Computed values

Crystal	Case	Method	Remark	d(O–O) [angstrom]	Highest local vibrational mode frequency of the defect (harmonic, frozen host) [1/cm]	Average Bader effective charge of the O in question [e]
self-trapped holes (a peroxide at charge +2) in amorphous Ga-Zn oxide (Ga:Zn = 1:5)	charge +2, as a peroxide ion, with O bonded to Ga at 1.94 Å, Zn at 2.22 Å, and O bonded to Zn at 1.98 Å, Zn at 2.05 Å	r2SCAN	a learned potential made the glass; the holes would rather be in the valence band	1.483	846	-0.70
interstitial O in amorphous Ga-Zn oxide (Ga:Zn = 1:1)	charge 0, as a peroxide ion, with O bonded to Zn at 1.96 Å, Zn at 2.07 Å, and O bonded to Zn at 2.03 Å, Zn at 2.16 Å, Zn at 2.19 Å, Zn at 2.42 Å	r2SCAN	a learned potential made the glass	1.520	788	-0.73
O_i in a-In-Ga-Zn-O (In:Ga:Zn = 3:1:1)	charge 0, as a peroxide ion, with O bonded to Zn at 1.99 Å, In at 2.18 Å, and O bonded to In at 2.15 Å, In at 2.24 Å, In at 2.64 Å	r2SCAN	a learned potential made the glass	1.467	894	-0.70